formula	case	method	remark	result
hydroxylated rutile SnO2(110), 4.7 OH_t and 4.7 OH_b per nm²	Ga atom (in C2H5Ga; bonded to C, and to 4 O of the surface) of the adsorbed product of the step O-H* + O-GaEt2* → (O)2GaEt* + C2H6 (earlier: GaEt3 binds at O-H and loses Et as C2H6), coverage 0.78 per nm²	PBEsol ΔSCF on r²SCAN+rVV10 geometries	not checked against measurements; the product may have lower forms	Ga 2p3/2 XPS binding-energy shift referenced to Ga bonded to 3 C in gaseous Ga(C2H5)3 0.09 eV
a single Ir adatom at a B step (with a triangular microfacet) of Re(0001)	-	transition-state theory on r²SCAN+rVV10	this method missed its lab check on barriers	single-path hop rate of a step-attached adatom along the step foot at 25 °C 0.041 s⁻¹; single-path hop rate of a step-attached adatom along the step foot at 100 °C 21 s⁻¹; single-path hop rate of a step-attached adatom along the step foot at 250 °C 26000 s⁻¹; single-path hop rate of a step-attached adatom along the step foot at 400 °C 1.3e+06 s⁻¹
unsupported (001) nanosheet comprising 6 cationic layers of orthorhombic Pca21-ZrO2	polar axis c, 1×2 cell, with 2 × (OH⁻ added on the positive face and H⁺ added on the negative face), doped with 1 La for Zr and 1 interstitial H per 53 Å² cell, dopants in the outermost cation layer at the polarization's positive face	r²SCAN on r²SCAN+rVV10 geometries	not checked against measurements; sensitive to the arrangement of H	doping-induced change in the vacuum level difference (positive polar surface minus negative polar surface) -0.29 eV
bare Si(100)-p(2×2) surface with asymmetric dimers	one impact of a neutral 50 eV Ar atom, incident at 55° from the normal, on a line that passes 1.52 Å from Si 0.7 Å below the top and 1.34 Å from Si 1.4 Å below the top, slab at 0 K, depths below the host's highest atom, negative above it	r²SCAN molecular dynamics	one trajectory, not a mean	total kinetic energy of the slab atoms after 0.8 fs 0.00 eV; total kinetic energy of the slab atoms after 5 fs 0.00 eV; total kinetic energy of the slab atoms after 9.2 fs 0.00 eV; total kinetic energy of the slab atoms after 13.4 fs 0.00 eV; total kinetic energy of the slab atoms after 17.6 fs 0.01 eV; total kinetic energy of the slab atoms after 21.8 fs 0.01 eV
2H-WS2	C_S, net spin 0 μB at charge 0 and 1 μB at charge -1	DD-r²SCAN	-	(0/-) acceptor level above the valence band 0.49 eV; (0/-) acceptor level below the conduction band 1.02 eV
bare monoclinic ZrO2(-111)	O atom (in C4H9O; bonded to C, and to Zr of the surface; accepting an H bond from O) of reacted tBuOH (split into C4H9O (on Zr) and H (on O)), coverage 0.75 per nm²	r²SCAN ΔSCF on r²SCAN+rVV10 geometries	its lab check passed, but had no case like this; other products may be lower	O 1s binding energy (referenced to the vacuum level of the adsorbate-free surface, calibrated to one measured line) 535.68 eV; oxygen 1s core-electron binding energy shift (ΔCEBE) from the same level in the substrate 0.53 eV; initial-state contribution to the O 1s core-level shift relative to the substrate peak -0.18 eV; final-state component of the O 1s CLS (referenced to the substrate line) 0.71 eV
OH-terminated α-Al2O3(0001) with terminal and bridging OH densities of 5.1 and 5.1 nm⁻², respectively	surface O atom (bonded to 2 H and Al; donating an H bond to O; 0.1 Å below the adsorbate-free surface's top heavy atom) beside reacted HBr (split into Br (on Al) and H (on O)), coverage 0.73 per nm²	r²SCAN+rVV10	other products may be lower	shortest O–H bond length 0.97 Å; longest O–H bond length 0.99 Å; bond length d(O-Al) 2.01 Å; H···O hydrogen-bond length (as donor) 1.83 Å
surface reaction HCOOH(ads) → HCO(ads) + OH(ads) on CO-covered Ir(111) (3.9 CO per nm²)	1.03 nm² cell	optB88-vdW//rev-vdW-DF2	the same calculation in rev-vdW-DF2 missed its lab check on clean surfaces' barriers; any barrier to entering the layer is left out	transition-state energy relative to the gas-phase reactant -0.21 eV